Calculated properties

Within r2SCAN+rVV10, AuSbTe₂ (space group R3̄m, No. 166) is found to have an optical reflectivity R at 450 nm of 84 %, an optical reflectivity R at 550 nm of 84 %, an optical reflectivity R at 633 nm of 83 % and an optical reflectivity R at 650 nm of 82 %. Fe2Pd6B (space group Fm-3m) was studied in r2SCAN meta-GGA (remark: metallic, and in good metals electrons carry most of the heat), where its Pugh's ratio B/G equals 3.10, its longitudinal acoustic velocity equals 5.03 km s⁻¹, its transverse sound velocity equals 2.39 km s⁻¹, its average elastic wave velocity v_m equals 2.68 km s⁻¹, its Debye temperature equals 332 K and its amorphous limit of the lattice thermal conductivity equals 0.94 W/m-K. Within r2SCAN+rVV10, platinum ditelluride (space group P3̄m1, No. 164) is found to have an ε′(633 nm) of -2.2 and an imaginary part of the dielectric function at 633 nm of 29. Sc₃Co₈Cu (space group R3m, No. 160) was studied in r2SCAN meta-GGA, where its net spin moment equals 0.9 μB/atom. Within r2SCAN meta-GGA, ScTi₂Pd₂In₃ (space group Amm2, No. 38) is found to have a ρλ figure of merit along the worst transport axis of 29.1 ×10⁻¹⁶ Ω m². Within r2SCAN+U, NiCo₂SiO₄ (space group Cm, No. 8) is found to have an elastic constant C44 of 40.2 GPa, an elastic constant C55 of 49.8 GPa, an elastic constant C66 of 26.0 GPa, an elastic constant C15 of -1.8 GPa, an elastic constant C25 of 2.9 GPa and an elastic constant C35 of 9.0 GPa. Within r2SCAN meta-GGA, Sc6InP2S3 (space group C2/m) is found to have a mean atoms-in-molecules (AIM) basin volume for Sc of 11.1 Å3, a mean atoms-in-molecules (AIM) basin volume for In of 31.7 Å3, a mean atoms-in-molecules (AIM) basin volume for P of 27.5 Å3 and a mean atoms-in-molecules (AIM) basin volume for S of 26.0 Å3. Ba₂SrB₂S₆ (space group C2/m, No. 12) was studied in r2SCAN+rVV10, where its shortest B–S distance equals 1.81 angstrom, its shortest Sr–S distance equals 2.88 angstrom and its shortest Ba–S distance equals 3.27 angstrom. Within r2SCAN+rVV10, pyrite-type magnesium ditelluride is found to have a ΔH_f of -0.7 eV/atom. MgNb₄Ru₅ (space group P4/mmm, No. 123) was studied in r2SCAN meta-GGA, where its average interband ε₂ between 800 and 2500 nm equals 41. AgPdF₄ (space group C2/c, No. 15) was studied in r2SCAN meta-GGA, where its ΔH_f equals -1.4 eV/atom. Within r2SCAN meta-GGA, La₃Pt₄Ge₆ (space group P2₁/m, No. 11) is found to have a plasma frequency of 3.47 eV, an rms Fermi velocity ⟨v_F²⟩^(1/2) of 4.94 ×10⁵ m/s, a ρ_0 × λ of 21.7 ×10⁻¹⁶ Ω m², a lowest free-carrier plasma energy of 2.15 eV, a plasma frequency along the direction where it is highest of 4.63 eV and a product of bulk resistivity and mean free path (ρ_0λ) along the optimal axis of 12.7 ×10⁻¹⁶ Ω m². Li₄PoO₄ (space group Cmcm, No. 63) was studied in HSE06 hybrid DFT, where its calculated minimum direct energy gap equals 3.13 eV, its calculated E_g^SOC equals 2.79 eV and its calculated lowest direct bandgap including spin-orbit interaction equals 2.84 eV. Within r2SCAN meta-GGA, Sc₂RhGa₂ (space group P4/mbm, No. 127) is found to have a DOS at E_F of 0.48 per eV per atom. Ca₂Cr₂N₃ (space group C2/m, No. 12) was studied in r2SCAN meta-GGA, where its logarithmic derivative of the magnetic moment with respect to volume equals 1.23 and its bulk modulus B equals 115 GPa. Sr₂MgPt₄Sb₃ (space group P4̄m2, No. 115) was studied in r2SCAN meta-GGA, where its electric field gradient V_zz at Sr equals 0.93 ×10²¹ V/m², its asymmetry parameter of the electric field gradient at Sr equals 0.22, its magnitude of C_Q(Sr) equals 6.84 MHz, its maximum strontium nuclear quadrupole resonance (NQR) frequency equals 1.14 MHz, its electric field gradient V_zz at Mg equals 0.84 ×10²¹ V/m² and its asymmetry parameter of the electric field gradient at Mg equals 0.00.